Computed values

Task: estimate the rev-vdW-DF2 result for Rh(MeCp) adsorbed on Rh(211) precovered with 5.6 O per nm² (1.07 nm² cell) (remark: this method missed its lab check on clean surfaces; the search may have missed a lower arrangement of the layer).
Answer: formation energy, ΔE_form, using solid Rh, CH4 gas and H2 gas as references 4.77 eV

Q: What does HISS give for Ga on Si's site near the interface of SiO2 on the polar faces of GaN (2.0 Å into the amorphous SiO2 from interface 1, the Ga face, (0001), of GaN against SiO2, at a site bonded to 4 O, Fermi level at the VBM of GaN, against α-Ga and Si) (remark: one site in one model; a hybrid's energy for a metal is a doubtful reference; not checked against measurements)?
A: The defect formation energy E_f for q = +1 is 4.82 eV, the defect formation energy E_f for q = 0 is 5.59 eV and the defect formation energy E_f for q = -1 is 6.96 eV.

Task: estimate the HISS result for N on O's site near the interface of SiO2 on Si(001) (5.5 Å into the amorphous SiO2 from interface 2, at a site bonded to 2 Si, Fermi level at the VBM of Si, against N2 molecules and O2 molecules) (remark: one site in one model; not checked against measurements).
Answer: defect formation energy E_f for q = 0 5.49 eV and defect formation energy E_f for q = -1 5.86 eV

Task: estimate the optB88-vdW//rev-vdW-DF2 result for ZrI2 on Al-terminated D0₂₃-ZrAl3(110) (remark: the same calculation in rev-vdW-DF2 missed its lab check).
Answer: formation energy, ΔE_form, using solid Zr, HI gas and H2 gas as references -4.25 eV

Task: estimate the RPBE//rev-vdW-DF2 result for Al(Me-amd)(CH3) adsorbed on Al/Ru-terminated RuAl(110) (Me-amd: N,N'-dimethylacetamidinate) (remark: the same calculation in rev-vdW-DF2 missed its lab check).
Answer: formation energy (reference phases: Al(s), CH4(g), NH3(g), H2(g)) 4.38 eV

Q: What does r2SCAN meta-GGA give for Zr_Si near the o-Hf0.5Zr0.5O2(100)/a-SiO2 interface (1.5 Å into the amorphous SiO2 from interface 1, at a site bonded to 4 O, Fermi level at the VBM of orthorhombic Hf0.5Zr0.5O2, against hcp Zr and Si) (remark: one site in one model; not checked against measurements)?
A: The defect formation energy E_f for q = 0 is -1.15 eV and the defect formation energy E_f for q = -1 is 3.41 eV.

Task: estimate the optB88-vdW//rev-vdW-DF2 result for SiH2I adsorbed on Ru/Si-terminated CsCl-type RuSi(110) precovered with 7.2 Cl per nm² (0.97 nm² cell) (remark: the same calculation in rev-vdW-DF2 missed its lab check on clean surfaces; the surface itself rearranges; the layer rearranges into a higher form than its reference, and a lower one may exist).
Answer: formation energy relative to SiH4(g), HI(g) and H2(g) -1.53 eV and adsorption energy penalty vs. the clean surface (positive = weaker binding) 0.74 eV

Q: What does HSE06 hybrid DFT give for a Si vacancy near the interface of pseudomorphic Ge on Si(001) (7.5 Å into the Si from interface 1, at a site bonded to 4 Si, Fermi level at the VBM of Ge, against Si) (remark: one site in one model; not checked against measurements)?
A: The defect formation energy E_f for q = 0 is 4.15 eV, the defect formation energy E_f for q = -1 is 3.93 eV and the defect formation energy E_f for q = -2 is 3.83 eV.

Q: What does RPBE//rev-vdW-DF2 give for Al(acac) adsorbed on Al/Cu-terminated θ-CuAl2(101) (acac: acetylacetonate) (remark: the same calculation in rev-vdW-DF2 missed its lab check)?
A: The formation energy (reference phases: Al(s), CH4(g), H2O(g), H2(g)) is 5.36 eV.

Task: estimate the rev-vdW-DF2 result for SiH3SiHSiH3 adsorbed on Si-terminated MnP-type RhSi(011) (axes b < a < c) precovered with 4.4 CH2CHCH2 per nm² (A = 1.58 nm²) (remark: this method missed its lab check on clean surfaces; the layer rearranges into a higher form than its reference, and a lower one may exist; a pose with a barely broken bond is lower; an adsorbed state may be short-lived).
Answer: energy of formation from SiH4(g) and H2(g) -0.31 eV

Q: What does HISS give for S on O's site near the interface of amorphous HfO2 on monolayer MoS2 (1.4 Å into the amorphous HfO2 from interface 2, at a site bonded to 3 Hf, Fermi level at the VBM of monolayer MoS2, against orthorhombic S8 and O2 molecules) (remark: one site in one model; includes a wider rearrangement of the stack; not converged with the cell's size; an unsure charge correction; not checked against measurements)?
A: The defect formation energy E_f for q = +6 is -3.25 eV and the defect formation energy E_f for q = +5 is -2.81 eV.

Task: estimate the r2SCAN+rVV10//rev-vdW-DF2 result for CF2C(O)CHC(CF3)O adsorbed on η2-CuAl(001) terminated by Al and Cu (axes b < c < a) (remark: the same calculation in rev-vdW-DF2 missed its lab check; some starts fell apart, so it may be short-lived).
Answer: E_form using H2O, CH4, HF and H2 gases as references 7.46 eV